r2SCAN+rVV10 run on Cl-covered Cu(111) (1.1 Cl atoms per nm² on the terrace), etch step *Cu + *Cl → CuCl(g) (the Cu is an adatom, and takes Cl from the terrace), A = 0.88 nm² per surface cell finished: Cu-Cl separation at the saddle point (bond formed in the reaction) = 3.03 angstrom, Cu–Cl separation at the saddle point (shortest of 3 bonds broken in the reaction) = 2.34 angstrom, Cu–Cl separation at the saddle point (longest of 3 bonds broken in the reaction) = 3.93 angstrom, lower bound for the TS imaginary mode (magnitude) = 67 cm⁻¹